Calculated properties

- SnB₂TiO₆ [No. 148]: r²SCAN directional harmonic mean hole mass ⟨1/m_h*⟩⁻¹ 1.101 m_0
- SeS [P1], +3% biaxial strain in the (001) plane, other dimensions held: HSE06+D3 (remark: doubtful) directional harmonic mean hole mass ⟨1/m_h*⟩⁻¹ 0.923 m_0
- Sc₃Ga₂Al₃P₈ [No. 35]: r²SCAN directional harmonic mean hole mass ⟨1/m_h*⟩⁻¹ 1.416 m_0
- Mg2MoO5 [C2]: r²SCAN directional harmonic mean hole mass ⟨1/m_h*⟩⁻¹ 2.657 m_0
- MgGeN2 [Cm]: vdW-DF-cx (remark: doubtful) directional harmonic mean hole mass ⟨1/m_h*⟩⁻¹ 1.346 m_0
- otavite (CdCO3) [R-3c]: PBEsol+D3(BJ) directional harmonic mean hole mass ⟨1/m_h*⟩⁻¹ 1.613 m_0
- CuGaSTe [No. 9]: r²SCAN directional harmonic mean hole mass ⟨1/m_h*⟩⁻¹ 0.288 m_0, G_Hill 33.11 GPa, Young's modulus (Voigt–Reuss–Hill average) 85.36 GPa, VRH Poisson's ratio 0.289, longitudinal sound velocity v_l (polycrystalline) 4.554 km/s
- BiAs2InSe2Te4 [Pm]: r2SCAN+rVV10 (remark: doubtful: the gap is so narrow that the bands may be inverted) directional harmonic mean hole mass ⟨1/m_h*⟩⁻¹ 0.325 m_0
- PbCO₃ [No. 59]: SCAN (remark: doubtful) directional harmonic mean hole mass ⟨1/m_h*⟩⁻¹ 2.652 m_0
- As₆S₂Te₇ [No. 12]: r2SCAN+D3(BJ) (remark: doubtful: the gap is so narrow that the bands may be inverted) directional harmonic mean hole mass ⟨1/m_h*⟩⁻¹ 0.429 m_0
- KInC₂O₆ [No. 148]: mBEEF (remark: doubtful) directional harmonic mean hole mass ⟨1/m_h*⟩⁻¹ 3.764 m_0
- cubic CaSiO3 perovskite [Pm-3m], at 6 GPa: AM05 directional harmonic mean hole mass ⟨1/m_h*⟩⁻¹ 0.837 m_0
- C₂H₄N₄ [No. 9]: MGGAC (remark: doubtful) directional harmonic mean hole mass ⟨1/m_h*⟩⁻¹ 7.766 m_0
- ScHOSe [No. 11]: EV93 directional harmonic mean hole mass ⟨1/m_h*⟩⁻¹ 0.707 m_0
- orthorhombic SnS [No. 62], biaxial ε_∥ = +1.6%, (001) plane: PBEsol (remark: doubtful: it relaxed to a cell whose proportions differ from the given one's by over 8%) directional harmonic mean hole mass ⟨1/m_h*⟩⁻¹ 0.200 m_0, strain energy per atom 1.957 meV atom⁻¹, average in-plane stress (tensile positive) 0.830 GPa; vs observed: unstrained SnS (orthorhombic, Pnma): hole mass 0.95 m_e (density-of-states)
- CoMn2NbO6 [P1]: r2SCAN+rVV10 directional harmonic mean hole mass ⟨1/m_h*⟩⁻¹ 2.924 m_0, maximum site-projected spin moment 4.177 μB
- C₆H₃I₃ [No. 19], P = 1.5 GPa: r²SCAN (remark: doubtful) directional harmonic mean hole mass ⟨1/m_h*⟩⁻¹ 1.354 m_0
- C2H6Se6 [P21/c], -1% uniaxial strain along [010]: rVV10 directional harmonic mean hole mass ⟨1/m_h*⟩⁻¹ 1.701 m_0, strain energy per atom 0.069 meV atom⁻¹, uniaxial stress σ (positive in tension) -0.113 GPa
- Cd₃Zn₃Se₅Te [No. 156]: PBEsol (remark: doubtful: two programs disagree under PBEsol) directional harmonic mean hole mass ⟨1/m_h*⟩⁻¹ 0.314 m_0
- C₁₀H₄Cl₂N₄S₄ [No. 14]: rVV10 (remark: doubtful) directional harmonic mean hole mass ⟨1/m_h*⟩⁻¹ 1.971 m_0
- alpha-BaZrP2O8 [C2/m]: LDA directional harmonic mean hole mass ⟨1/m_h*⟩⁻¹ 2.391 m_0
- KBaTeF [No. 129]: r²SCAN (remark: doubtful) directional harmonic mean hole mass ⟨1/m_h*⟩⁻¹ 1.116 m_0
- InGaP2 [P3m1], +1.5% biaxial strain in the (0001) plane: GLLB-SC directional harmonic mean hole mass ⟨1/m_h*⟩⁻¹ 0.265 m_0
- Al₂SeSCl₂ [No. 6], +1.2% uniaxial deformation along [010]: TASK (remark: doubtful) directional harmonic mean hole mass ⟨1/m_h*⟩⁻¹ 2.113 m_0